Relaxed structures from a DFT study of these cases:
- an O vacancy with added F near the interface of amorphous Al2O3 on amorphous SiO2
- an O vacancy near the interface of amorphous Al2O3 on amorphous SiO2

They can include metastable forms and reference structures, such as a clean host or a free molecule. Learned potentials proposed many of the starting structures, and made any amorphous part.

A periodic cell (Al52FO147Si35, charge -1), relaxed in r2SCAN:
235
Lattice="11 0 0 0 11 0 0 0 24.3453" pbc="T T T"
Al 5.352 0.985 0.143
Al 2.48 2.882 0.148
Al 2.376 8.404 0.061
O 2.856 6.326 0.222
Si 7.104 7.402 0.248
O 1.022 1.926 0.358
Si 8.877 5.143 0.414
O 4.182 8.695 0.37
O 4.063 2.14 0.502
Al 5.965 4.804 0.58
O 2.376 10.285 0.602
Al 0.861 0.189 0.765
Al 10.495 2.786 0.844
O 7.622 4.334 1.123
O 9.422 1.509 1.173
O 6.043 6.529 1.176
O 8.065 8.3 1.247
Al 9.824 7.752 1.251
Al 3.825 9.992 1.633
O 5.125 0.175 1.745
O 9.516 6.028 1.65
O 1.848 7.988 1.706
O 2.612 3.661 1.773
Al 2.36 6.305 1.953
O 5.411 4.085 2.066
Al 4.15 2.923 2.185
O 10.894 3.508 2.4
O 0.606 10.828 2.51
Al 8.494 1.245 2.572
O 10.5 8.509 2.622
Al 7.387 9.072 2.846
O 7.481 10.814 2.787
O 1.157 5.505 2.929
Al 5.407 6.758 2.923
O 5.77 8.449 2.944
Al 1.244 9.16 2.906
Al 7.113 4.09 2.993
Al 10.297 5.12 2.985
O 7.069 2.252 3.092
Al 1.489 3.651 3.203
O 3.662 6.412 3.196
O 3.055 9.838 3.197
Al 5.912 0.842 3.275
O 4.409 1.968 3.633
O 8.739 4.366 3.669
Al 0.311 0.835 3.932
O 1.65 1.953 3.879
O 6.353 5.589 3.906
O 9.592 1.325 3.965
O 8.363 8.343 4.086
O 10.156 6.233 4.323
O 2.734 4.038 4.434
Al 10.182 7.96 4.351
O 0.977 8.491 4.532
Al 3.86 10.222 4.712
O 5.537 10.794 4.681
Al 3.011 5.719 4.808
Al 3.143 2.295 4.985
Al 9.124 5.149 5.346
Al 9.417 2.32 5.425
O 10.879 3.275 5.389
O 0.238 10.847 5.453
O 2.98 0.483 5.593
O 3.548 8.74 5.634
Al 6.217 5.897 5.747
O 4.411 5.653 5.802
Al 7.872 8.171 5.805
O 8.376 3.6 6.036
O 7.991 6.346 5.994
Al 1.859 8.267 6.004
O 6.087 7.684 6.136
O 7.968 9.995 6.106
O 1.996 6.532 6.16
O 9.828 8.311 6.183
Al 6.496 10.979 6.234
Al 9.686 10.371 6.473
Al 1.587 0.098 6.591
O 6.568 1.622 6.594
O 9.498 1.18 6.745
O 3.546 2.903 6.656
O 10.302 5.44 6.711
Al 4.714 8.447 6.92
Al 0.015 3.897 7.001
O 6.111 4.544 6.985
Al 7.122 3.124 7.146
O 5.59 9.928 7.247
Al 4.356 4.491 7.252
O 1.669 9.469 7.36
O 1.589 4.185 7.643
Al 9.836 6.862 7.635
O 1.273 1.421 7.681
Al 1.873 5.887 7.929
Al 2.547 2.752 8.231
O 10.129 10.444 8.213
Al 10.523 1.28 8.344
O 10.147 3.075 8.333
O 3.606 5.831 8.314
O 0.475 6.942 8.447
O 8.807 8.085 8.545
O 3.966 8.71 8.536
O 8.736 5.652 8.728
O 7.375 3.278 8.932
O 4.277 3.542 8.932
Al 2.406 9.356 9.04
Al 5.716 9.557 8.996
Al 9.009 3.999 9.332
Al 8.967 9.667 9.298
O 7.333 10.309 9.321
Al 7.76 6.956 9.396
O 6.213 7.842 9.528
O 5.06 0.114 9.628
Al 5.844 3.609 9.82
O 1.941 2.712 9.909
O 2.426 10.865 9.927
O 1.776 5.429 10.046
Al 3.744 5.307 10.117
O 10.869 1.045 10.181
Al 0.659 6.836 10.238
O 1.855 8.181 10.336
Al 6.675 0.625 10.447
O 5.598 5.241 10.378
O 8.307 1.25 10.749
Al 1.61 1.24 10.818
O 9.873 4.078 10.846
O 9.558 9.915 10.898
O 5.944 2.369 11.073
O 7.734 6.657 11.103
O 3.98 6.844 11.084
O 10.269 7.133 11.148
Al 4.064 10.835 11.057
Si 9.645 0.483 11.192
Al 1.499 3.962 11.213
Al 5.857 6.944 11.193
O 3.312 4.132 11.65
Si 2.945 7.974 11.622
O 3.662 9.341 11.8
O 5.814 10.889 11.845
O 3.101 0.963 12.036
O 0.975 2.423 12.184
O 7.698 3.874 12.208
Si 9.04 6.766 12.162
Si 9.225 4.462 12.325
O 0.918 5.087 12.468
Si 6.507 2.889 12.575
O 5.944 7.956 12.599
O 10.065 0.841 12.71
O 2.09 7.414 12.859
Si 3.752 3.964 13.234
O 8.704 7.99 13.171
Si 10.783 2.173 13.301
O 5.357 3.813 13.26
Si 6.188 0.066 13.424
O 6.887 1.579 13.448
O 9.887 3.491 13.452
Si 1.682 5.983 13.544
Si 3.323 1.03 13.673
F 7.185 6.259 13.732
Si 7.114 8.042 13.744
O 7.056 9.851 13.918
O 3.211 2.618 13.987
O 3.067 5.222 14.014
O 4.716 0.349 14.108
O 2.159 0.197 14.422
O 0.207 1.82 14.817
O 0.681 6.327 14.757
O 6.899 7.929 15.371
Si 1.079 0.671 15.53
O 0.207 10.447 16.086
Si 10.994 6.53 16.189
O 10.41 8.026 16.393
O 9.779 5.487 16.456
O 1.866 1.304 16.777
Si 6.807 7.906 16.931
Si 10.677 9.401 17.194
O 1.126 6.27 17.307
O 5.392 7.235 17.357
O 6.977 9.465 17.485
O 8.122 1.232 17.624
O 7.82 6.824 17.609
O 1.645 3.715 17.688
Si 8.824 5.584 17.771
O 3.136 8.23 17.916
O 8.177 4.073 17.974
O 9.405 10 17.972
Si 1.857 2.184 18.104
Si 7.937 10.633 18.117
Si 1.823 5.205 18.277
O 3.39 5.621 18.326
Si 4.171 7.054 18.343
O 0.703 9.105 18.402
Si 7.998 2.574 18.597
O 3.283 2.007 18.86
O 9.742 6.078 19.027
Si 2.186 8.994 18.962
O 0.74 1.615 19.165
O 2.745 10.47 19.191
O 6.518 2.356 19.262
O 7.354 10.862 19.635
O 1.084 5.199 19.732
Si 3.35 0.767 19.903
O 9.057 2.458 19.85
O 4.632 7.251 19.901
Si 6.355 1.022 20.192
O 4.859 0.455 20.259
Si 10.651 5.719 20.313
O 2.257 8.148 20.351
Si 0.788 1.361 20.782
O 9.692 4.699 21.122
Si 3.568 7.537 21.092
O 2.364 1.134 21.165
Si 9.613 3.118 21.233
O 10.885 0.14 21.31
O 0.001 6.797 21.432
O 0.144 2.646 21.51
O 6.627 1.435 21.703
O 3.28 6.206 21.95
O 4.233 8.639 22.074
O 9.918 8.948 22.119
O 8.682 2.732 22.493
Si 0.008 7.859 22.631
Si 10.059 10.486 22.558
O 8.593 0.128 22.772
Si 7.725 1.483 22.869
O 1.516 8.355 22.936
O 2.464 4.05 23.263
Si 3.388 5.357 23.317
Si 5.032 9.14 23.352
O 5.143 10.71 23.37
O 6.436 8.334 23.494
O 4.93 4.913 23.59
O 7.991 6.226 23.876
O 10.81 10.495 23.971
O 10.484 7.368 24.079
O 6.884 1.723 24.225
O 9.999 4.171 24.234

A periodic cell (Al52FO147Si35, net moment 1 μB), relaxed in r2SCAN:
235
Lattice="11 0 0 0 11 0 0 0 24.3453" pbc="T T T"
Al 2.362 8.488 0.006
Al 5.381 1.017 0.1
Al 2.46 2.87 0.09
O 2.875 6.331 0.201
O 0.972 1.955 0.303
Si 7.102 7.43 0.287
O 4.162 8.765 0.345
O 4.03 2.099 0.447
Si 8.881 5.181 0.442
Al 5.968 4.812 0.554
O 2.337 10.351 0.551
Al 0.797 0.231 0.725
Al 10.466 2.817 0.848
O 7.626 4.366 1.136
O 9.437 1.508 1.218
O 6.018 6.539 1.169
Al 9.836 7.77 1.236
O 8.075 8.3 1.298
O 1.807 8.036 1.625
Al 3.799 10.098 1.566
O 5.172 0.198 1.707
O 2.592 3.609 1.726
O 9.534 6.055 1.682
Al 2.349 6.373 1.906
O 5.41 4.014 1.99
Al 4.136 2.882 2.133
O 10.88 3.549 2.403
O 0.604 10.877 2.481
Al 8.51 1.247 2.624
O 10.468 8.551 2.613
Al 1.249 9.207 2.836
O 1.172 5.544 2.903
Al 5.4 6.772 2.903
O 7.525 10.797 2.86
Al 7.1 4.071 2.971
Al 10.289 5.148 3.032
O 5.872 8.415 3.028
Al 7.479 9.044 2.953
O 7.069 2.237 3.105
Al 1.5 3.69 3.141
O 3.069 9.896 3.138
O 3.65 6.476 3.151
Al 5.918 0.822 3.275
O 4.377 1.944 3.601
O 8.717 4.391 3.675
Al 0.306 0.843 3.922
O 6.226 5.496 3.854
O 9.616 1.392 4.016
O 1.554 2.045 3.966
O 8.433 8.325 4.249
O 2.766 4.063 4.344
O 10.22 6.221 4.441
Al 10.245 7.973 4.354
O 1.048 8.499 4.408
Al 2.979 5.754 4.718
Al 3.827 10.249 4.689
O 5.531 10.77 4.685
Al 3.123 2.347 4.959
Al 9.132 5.08 5.382
O 0.298 10.89 5.446
Al 9.417 2.354 5.489
O 10.674 3.597 5.523
O 3.009 0.56 5.569
Al 6.089 5.805 5.682
O 7.836 6.228 5.703
O 3.443 8.831 5.676
O 4.31 5.566 5.806
Al 7.68 8.076 5.94
O 1.972 6.582 6.022
Al 1.666 8.353 6.021
O 8.292 3.557 6.091
O 5.912 7.59 6.062
O 8.052 9.976 6.086
O 10.348 8.486 6.215
Al 6.552 10.921 6.201
Al 9.757 10.363 6.487
Al 1.632 0.203 6.578
O 6.54 1.551 6.62
O 3.418 2.959 6.666
O 9.583 1.18 6.774
Al 4.652 8.48 6.895
O 6.051 4.505 7.014
O 10.008 5.607 7.005
Al 7.038 3.068 7.175
Al 10.812 4.054 7.207
Al 4.309 4.456 7.263
O 5.729 9.826 7.259
O 1.697 9.618 7.389
Al 10.04 7.313 7.571
O 8.247 7.763 7.633
O 1.251 1.469 7.725
O 1.45 4.282 7.693
Al 1.935 5.957 7.718
Al 2.433 2.833 8.248
O 0.766 7.154 8.22
O 10.114 10.425 8.287
Al 10.526 1.26 8.384
O 3.556 5.792 8.351
O 10.06 3.036 8.461
O 3.993 8.737 8.558
O 7.241 3.102 8.981
O 4.189 3.501 8.955
O 8.516 5.416 9.013
Al 2.446 9.459 9.013
Al 5.827 9.475 8.998
Al 7.921 7.028 9.261
O 9.782 7.832 9.414
Al 8.859 3.782 9.513
Al 9.182 9.564 9.508
O 7.484 10.114 9.481
O 5.206 0.057 9.64
O 6.278 7.787 9.564
Al 5.732 3.569 9.84
O 1.829 2.843 9.943
O 2.523 10.985 9.907
Al 0.496 7.106 10.014
O 10.909 1.038 10.249
Al 3.639 5.347 10.159
O 1.522 5.607 10.184
O 1.763 8.355 10.346
O 5.524 5.204 10.445
Al 6.772 0.549 10.46
Al 1.645 1.338 10.841
O 8.355 1.292 10.752
O 9.835 4.015 10.984
O 3.95 6.92 11.023
Al 4.09 10.872 11.017
O 7.873 6.763 11.089
Al 5.856 6.903 11.111
O 9.627 9.964 11.131
O 5.914 2.398 11.158
Al 1.328 4.09 11.247
Si 9.692 0.549 11.287
Si 2.894 8.032 11.576
O 3.191 4.236 11.671
F 10.461 7.18 11.672
O 3.704 9.362 11.772
O 5.86 10.915 11.896
O 3.137 1.022 12.022
O 0.949 2.468 12.251
Si 8.96 6.718 12.3
O 7.636 3.974 12.354
Si 9.204 4.421 12.442
Si 6.42 2.969 12.628
O 0.802 5.07 12.64
O 6.024 7.682 12.703
O 10.008 0.94 12.815
O 2.068 7.443 12.816
Si 3.659 4.042 13.247
O 5.274 3.913 13.284
Si 10.795 2.229 13.406
O 8.561 7.825 13.393
Si 6.117 0.2 13.465
O 6.831 1.677 13.535
O 9.839 3.511 13.605
Si 1.633 6.057 13.575
Si 3.265 1.091 13.664
Si 7.019 8.297 13.803
O 3.156 2.674 13.988
O 6.957 9.937 14.003
O 4.655 0.409 14.139
O 3.018 5.298 14.055
O 2.097 0.224 14.361
O 0.662 6.505 14.773
O 0.22 1.866 14.913
O 6.8 7.717 15.287
Si 1.092 0.674 15.558
O 0.204 10.463 16.116
Si 10.989 6.568 16.223
O 9.773 5.507 16.413
O 10.389 8.048 16.481
O 1.974 1.269 16.756
Si 6.781 7.843 16.89
O 1.124 6.224 17.303
O 5.364 7.214 17.335
O 7.022 9.427 17.311
Si 10.682 9.433 17.253
O 8.107 1.206 17.556
O 7.801 6.777 17.551
O 1.603 3.661 17.695
Si 8.827 5.552 17.742
O 8.184 4.041 17.905
O 3.087 8.145 17.877
O 9.394 10.007 18.017
Si 1.864 2.132 18.1
Si 7.911 10.614 18.055
Si 1.811 5.153 18.277
O 3.385 5.554 18.31
Si 4.144 6.999 18.328
O 0.725 9.167 18.444
Si 7.991 2.547 18.541
O 3.261 2.011 18.912
Si 2.226 8.988 18.941
O 9.727 6.049 19.002
O 0.731 1.466 19.084
O 2.898 10.431 19.076
O 6.501 2.336 19.178
O 7.249 10.816 19.534
O 1.07 5.18 19.723
O 9.043 2.432 19.796
Si 3.349 0.726 19.901
O 4.625 7.229 19.87
Si 6.342 1.03 20.148
O 4.847 0.505 20.343
Si 10.634 5.691 20.302
O 2.288 8.184 20.349
Si 0.747 1.281 20.716
O 2.296 0.966 21.13
O 9.667 4.661 21.092
Si 3.589 7.542 21.084
Si 9.652 3.074 21.173
O 10.748 0.168 21.299
O 0.213 2.661 21.348
O 10.986 6.77 21.417
O 6.726 1.487 21.616
O 3.281 6.215 21.93
O 4.279 8.636 22.056
O 9.899 8.916 22.09
O 8.842 2.602 22.484
Si 10.999 7.841 22.61
Si 9.989 10.448 22.553
O 8.502 0.027 22.808
Si 7.756 1.457 22.838
O 1.502 8.367 22.89
O 2.475 4.056 23.225
Si 3.4 5.363 23.298
Si 5.056 9.169 23.338
O 5.173 10.74 23.325
O 6.453 8.372 23.531
O 4.946 4.924 23.553
O 7.995 6.263 23.907
O 10.767 10.474 23.953
O 10.488 7.36 24.066
O 6.893 1.782 24.161
O 9.976 4.197 24.233

A periodic cell (Al52FO147Si35, charge +1), relaxed in HSE06:
235
Lattice="11 0 0 0 11 0 0 0 24.3453" pbc="T T T"
Al 2.379 8.399 0.047
Al 5.37 1.02 0.111
Al 2.512 2.921 0.154
O 2.891 6.347 0.214
Si 7.119 7.408 0.26
O 4.176 8.732 0.348
O 1.059 1.968 0.383
Si 8.898 5.149 0.421
O 4.09 2.176 0.511
Al 6.007 4.813 0.599
O 2.336 10.286 0.609
Al 0.844 0.232 0.751
Al 10.53 2.81 0.862
O 9.474 1.524 1.194
O 7.657 4.35 1.168
O 6.067 6.536 1.197
Al 9.844 7.757 1.207
O 8.087 8.293 1.257
O 9.559 6.032 1.649
Al 3.811 10.047 1.584
O 5.126 0.218 1.728
O 1.872 7.989 1.707
O 2.655 3.693 1.798
Al 2.397 6.314 1.945
O 5.447 4.103 2.097
Al 4.186 2.934 2.19
O 10.928 3.534 2.429
O 0.601 10.89 2.507
Al 8.504 1.245 2.55
O 10.508 8.545 2.567
Al 7.407 9.084 2.829
Al 1.249 9.219 2.838
O 7.48 10.826 2.764
Al 5.448 6.769 2.927
Al 7.131 4.098 3.001
Al 10.337 5.143 2.987
O 1.212 5.52 2.973
O 5.807 8.451 2.971
O 7.092 2.262 3.094
Al 5.93 0.86 3.243
Al 1.537 3.675 3.218
O 3.707 6.413 3.195
O 3.059 9.915 3.165
O 4.418 1.999 3.664
O 8.754 4.363 3.728
Al 0.307 0.899 3.923
O 1.673 1.99 3.919
O 9.568 1.32 3.97
O 6.367 5.604 3.962
O 8.38 8.388 4.094
O 10.147 6.286 4.297
Al 10.189 8.019 4.297
O 2.773 4.053 4.502
O 0.962 8.588 4.478
Al 3.855 10.327 4.661
O 5.544 10.849 4.667
Al 3.063 5.745 4.776
Al 3.157 2.342 5.029
Al 9.122 5.223 5.318
Al 9.364 2.325 5.402
O 10.867 3.203 5.422
O 0.23 10.889 5.446
O 2.999 0.557 5.644
O 3.558 8.832 5.581
Al 6.207 5.952 5.775
Al 7.892 8.228 5.815
O 4.389 5.75 5.897
Al 1.879 8.333 5.903
O 1.939 6.589 5.997
O 8.019 6.393 6.063
O 6.115 7.747 6.141
O 7.958 10.045 6.1
Al 6.517 0.071 6.187
O 8.495 3.678 6.183
O 9.84 8.376 6.156
Al 9.687 10.37 6.417
O 6.627 1.724 6.512
Al 1.573 0.102 6.562
O 9.465 1.182 6.744
O 10.355 5.503 6.676
Al 4.754 8.581 6.834
O 3.484 2.99 6.876
Al 10.764 3.854 7.011
O 6.093 4.599 7.024
Al 7.133 3.198 7.175
O 5.59 10.068 7.231
O 1.666 9.471 7.322
Al 4.317 4.611 7.383
Al 1.587 5.897 7.612
Al 9.717 6.877 7.588
O 1.163 1.343 7.717
O 1.331 4.173 7.671
Al 2.221 2.74 8.161
O 10.008 10.399 8.212
Al 10.41 1.217 8.329
O 3.225 5.823 8.296
O 8.546 8.057 8.366
O 4.01 8.766 8.444
O 10.103 3.015 8.459
O 0.375 6.965 8.452
O 8.835 5.691 8.779
O 7.436 3.306 8.96
Al 2.446 9.318 8.966
Al 5.654 9.679 8.973
Al 8.735 9.622 9.114
O 4.521 4.044 9.213
O 7.262 10.491 9.31
Al 9.027 4.053 9.389
Al 7.617 6.848 9.403
O 6.169 8.046 9.609
O 5.002 0.184 9.724
O 1.956 2.665 9.921
Al 6.1 3.945 9.944
Al 3.421 5.237 10.049
O 2.397 10.751 9.981
O 10.804 0.852 10.185
Al 0.693 6.866 10.203
O 2.041 8.054 10.208
O 1.595 5.353 10.276
O 6.497 5.622 10.292
Al 6.598 0.749 10.511
Al 1.585 1.155 10.796
O 8.283 1.155 10.936
O 9.36 9.715 10.88
O 9.715 4.206 10.975
O 4.141 6.634 11.025
O 8.088 7.399 11.003
O 6.047 2.587 11.138
Al 4.013 10.756 11.113
Si 9.616 0.357 11.223
Al 5.952 7.159 11.188
Al 1.438 3.888 11.368
O 10.631 7.514 11.368
Si 3.07 7.802 11.508
O 3.24 4.107 11.717
Si 9.249 8.184 11.744
O 3.902 9.123 11.679
O 5.768 0.018 11.951
O 3.008 0.83 12.098
O 0.871 2.278 12.148
O 7.577 4.133 12.497
Si 9.175 4.33 12.486
O 10.153 0.518 12.723
Si 6.44 3.041 12.7
O 0.851 4.868 12.72
O 2.151 7.248 12.687
O 6.19 7.784 12.792
F 9.347 5.74 13.151
O 8.746 8.521 13.224
Si 10.746 1.933 13.315
Si 3.638 3.989 13.311
O 9.707 3.132 13.397
O 5.241 3.876 13.371
Si 6.071 0.291 13.523
O 6.837 1.732 13.559
Si 1.636 5.962 13.583
Si 3.197 1.04 13.727
Si 7.201 8.482 13.828
O 3.049 2.626 13.975
O 3.024 5.25 14.111
O 6.883 10.067 14.123
O 4.628 0.49 14.208
O 2.111 0.144 14.491
O 0.689 6.541 14.73
O 0.136 1.68 14.837
O 7.166 7.765 15.262
Si 1.053 0.613 15.63
Si 0.002 6.566 16.183
O 0.231 10.385 16.206
O 9.831 5.461 16.393
O 10.339 8.014 16.467
O 1.833 1.357 16.795
Si 6.921 7.85 16.858
O 1.18 6.297 17.235
O 5.437 7.318 17.214
Si 10.697 9.338 17.315
O 7.141 9.42 17.315
O 8.195 1.177 17.6
O 7.82 6.707 17.557
O 1.729 3.772 17.664
Si 8.881 5.51 17.72
O 8.243 4.002 17.899
O 3.253 8.344 17.924
Si 1.883 2.249 18.12
O 9.471 9.971 18.126
Si 7.994 10.592 18.101
Si 1.898 5.27 18.23
O 3.457 5.709 18.234
Si 4.262 7.124 18.277
O 0.754 8.963 18.454
Si 8.042 2.524 18.564
O 3.314 2.02 18.835
O 9.793 6.042 18.951
Si 2.248 9 18.997
O 0.763 1.735 19.192
O 6.55 2.303 19.191
O 2.641 10.525 19.236
O 7.291 10.788 19.555
O 1.163 5.285 19.682
O 9.072 2.451 19.834
O 4.758 7.247 19.834
Si 3.341 0.801 19.901
Si 6.343 0.983 20.129
O 4.845 0.429 20.203
Si 10.709 5.751 20.255
O 2.39 8.123 20.349
Si 0.812 1.399 20.794
O 9.779 4.711 21.058
Si 3.714 7.513 21.052
O 2.397 1.232 21.168
Si 9.603 3.146 21.209
O 10.985 0.106 21.266
O 10.996 6.863 21.355
O 6.626 1.385 21.639
O 0.087 2.603 21.578
O 3.41 6.203 21.933
O 4.343 8.627 22.037
O 9.914 8.985 22.121
O 8.577 2.861 22.421
Si 10.107 10.526 22.513
Si 0.002 7.878 22.596
O 8.679 0.253 22.688
Si 7.723 1.539 22.792
O 1.508 8.353 22.933
O 2.497 4.084 23.27
Si 3.444 5.373 23.314
Si 5.058 9.159 23.345
O 5.126 10.73 23.371
O 6.464 8.371 23.536
O 4.967 4.906 23.623
O 7.983 6.213 23.896
O 10.822 10.541 23.942
O 10.463 7.348 24.029
O 6.899 1.743 24.166
O 10.004 4.165 24.243

A periodic cell (Al52FO147Si35, net moment 1 μB), relaxed in HSE06:
235
Lattice="11 0 0 0 11 0 0 0 24.3453" pbc="T T T"
Al 2.376 8.436 0.045
Al 5.368 1.004 0.122
Al 2.508 2.911 0.139
O 2.886 6.345 0.201
Si 7.123 7.419 0.276
O 4.178 8.725 0.349
O 1.047 1.963 0.378
Si 8.888 5.15 0.422
O 4.084 2.159 0.502
Al 5.994 4.824 0.6
O 2.366 10.306 0.61
Al 0.861 0.228 0.778
Al 10.514 2.803 0.867
O 9.466 1.515 1.22
O 7.642 4.353 1.153
O 6.061 6.545 1.197
Al 9.847 7.764 1.23
O 8.09 8.301 1.276
O 9.558 6.037 1.638
Al 3.829 10.03 1.608
O 5.144 0.2 1.733
O 1.869 8.006 1.692
O 2.651 3.693 1.764
Al 2.396 6.329 1.932
O 5.438 4.099 2.084
Al 4.178 2.934 2.178
O 10.921 3.542 2.414
O 0.616 10.866 2.526
Al 8.512 1.251 2.598
O 10.518 8.525 2.601
O 7.491 10.825 2.803
O 1.195 5.534 2.924
Al 5.439 6.772 2.938
Al 7.416 9.08 2.873
Al 1.26 9.195 2.877
Al 7.132 4.101 3.004
Al 10.328 5.151 2.984
O 5.807 8.455 2.974
O 7.087 2.263 3.102
Al 1.531 3.687 3.179
O 3.69 6.436 3.19
O 3.076 9.88 3.182
Al 5.928 0.856 3.267
O 4.415 1.987 3.636
O 8.761 4.389 3.681
Al 0.321 0.883 3.945
O 1.663 1.998 3.88
O 6.367 5.599 3.94
O 9.591 1.335 4.001
O 8.387 8.362 4.122
O 10.183 6.252 4.33
Al 10.201 7.986 4.331
O 2.756 4.073 4.435
O 0.995 8.545 4.505
Al 3.861 10.291 4.693
O 5.545 10.838 4.696
Al 3.039 5.754 4.783
Al 3.145 2.341 4.987
Al 9.129 5.163 5.33
Al 9.414 2.311 5.467
O 10.895 3.211 5.468
O 0.247 10.894 5.475
O 2.984 0.538 5.604
O 3.565 8.812 5.631
O 4.41 5.7 5.828
Al 6.228 5.933 5.768
Al 7.913 8.207 5.866
O 8.023 6.367 6.021
Al 1.872 8.332 5.971
O 8.384 3.615 6.06
O 1.998 6.589 6.12
O 7.99 10.037 6.1
Al 6.521 0.019 6.233
O 6.114 7.712 6.173
O 9.892 8.352 6.156
Al 9.708 10.371 6.481
Al 1.592 0.155 6.596
O 6.575 1.653 6.633
O 3.509 2.957 6.688
O 10.3 5.425 6.712
O 9.493 1.181 6.799
Al 4.745 8.525 6.895
O 6.097 4.578 7.018
Al 10.969 3.875 7.055
Al 7.116 3.16 7.164
Al 4.332 4.535 7.267
O 5.633 9.983 7.281
O 1.682 9.515 7.354
Al 9.773 6.861 7.566
O 1.254 1.432 7.738
O 1.532 4.216 7.699
Al 1.819 5.931 7.824
O 8.59 8.118 8.249
Al 2.508 2.799 8.259
O 3.521 5.848 8.333
O 10.076 10.417 8.25
Al 10.486 1.269 8.368
O 10.111 3.085 8.422
O 0.426 6.944 8.44
O 3.991 8.759 8.514
O 8.734 5.733 8.759
O 7.361 3.317 8.966
O 4.246 3.589 8.976
Al 2.429 9.389 9.01
Al 5.692 9.591 9.023
Al 8.878 9.583 9.252
Al 8.972 4.081 9.352
Al 7.724 7.041 9.39
O 7.309 10.342 9.406
O 6.17 7.893 9.624
O 5.048 0.108 9.74
Al 5.821 3.635 9.838
O 1.911 2.716 9.95
O 2.421 10.854 9.979
Al 3.698 5.32 10.125
O 10.824 0.98 10.206
O 1.737 5.44 10.17
Al 0.677 6.867 10.213
O 1.896 8.196 10.276
O 5.585 5.262 10.404
Al 6.649 0.621 10.556
Al 1.577 1.23 10.828
O 9.717 4.215 10.919
O 9.579 9.796 10.897
O 8.291 1.147 10.963
O 5.952 2.414 11.127
O 7.761 6.681 11.149
O 3.989 6.847 11.117
Al 4.003 10.82 11.124
Si 9.662 0.386 11.245
Al 5.854 6.929 11.22
O 10.356 7.25 11.208
Al 1.501 3.953 11.278
Si 8.922 7.884 11.525
Si 2.921 7.965 11.6
O 3.296 4.143 11.687
O 3.669 9.306 11.867
O 5.765 10.934 11.979
O 3.058 0.969 12.083
O 0.913 2.359 12.191
O 7.553 4.043 12.335
Si 9.137 4.326 12.414
Si 6.417 2.979 12.636
O 0.866 4.943 12.6
O 10.189 0.599 12.75
O 1.971 7.369 12.739
O 5.989 7.759 12.774
O 8.527 8.395 13.005
F 9.272 5.69 13.178
Si 10.766 2.012 13.32
Si 3.664 4.031 13.285
O 9.699 3.184 13.38
O 5.264 3.853 13.352
Si 6.051 0.261 13.537
O 6.833 1.697 13.537
Si 1.604 5.991 13.545
Si 3.204 1.118 13.716
Si 7.063 8.424 13.758
O 3.059 2.7 14.005
O 3.033 5.32 14.033
O 6.82 10.011 14.149
O 4.617 0.535 14.22
O 2.095 0.221 14.454
O 0.655 6.436 14.747
O 0.132 1.769 14.864
O 7.112 7.715 15.211
Si 1.039 0.661 15.602
Si 10.983 6.548 16.187
O 0.227 10.406 16.158
O 9.811 5.453 16.428
O 10.346 8.018 16.432
O 1.822 1.349 16.806
Si 6.893 7.845 16.805
O 5.413 7.322 17.203
O 1.154 6.311 17.259
O 7.128 9.418 17.253
Si 10.697 9.355 17.262
O 7.795 6.721 17.538
O 8.173 1.187 17.578
O 1.73 3.78 17.67
Si 8.849 5.525 17.737
O 8.209 4.017 17.925
O 3.244 8.369 17.923
Si 7.977 10.588 18.046
Si 1.881 2.253 18.118
O 9.458 9.98 18.065
Si 1.877 5.278 18.24
O 3.433 5.729 18.25
Si 4.245 7.142 18.274
O 0.744 8.994 18.421
Si 8.027 2.523 18.559
O 3.315 2.021 18.83
O 9.75 6.074 18.973
Si 2.228 9.014 18.991
O 0.766 1.751 19.202
O 6.542 2.289 19.197
O 2.615 10.534 19.265
O 7.272 10.761 19.504
O 1.126 5.281 19.685
O 9.07 2.44 19.819
O 4.746 7.267 19.829
Si 3.337 0.81 19.905
Si 6.343 0.952 20.112
O 4.838 0.418 20.195
Si 10.678 5.759 20.263
O 2.371 8.123 20.337
Si 0.818 1.419 20.804
O 9.744 4.71 21.049
Si 3.697 7.519 21.049
O 2.406 1.266 21.175
Si 9.585 3.143 21.199
O 0.013 0.119 21.29
O 10.981 6.851 21.379
O 6.649 1.317 21.623
O 0.073 2.618 21.577
O 3.398 6.199 21.919
O 4.336 8.622 22.041
O 9.932 8.998 22.114
O 8.55 2.857 22.4
Si 10.134 10.532 22.533
Si 0.008 7.886 22.605
O 8.711 0.261 22.713
Si 7.723 1.524 22.789
O 1.519 8.359 22.921
O 2.504 4.074 23.25
Si 3.439 5.373 23.306
Si 5.058 9.154 23.349
O 5.125 10.725 23.366
O 6.469 8.376 23.541
O 4.967 4.917 23.611
O 7.991 6.232 23.899
O 10.473 7.383 24.045
O 10.848 10.527 23.962
O 6.888 1.735 24.15
O 9.982 4.154 24.236
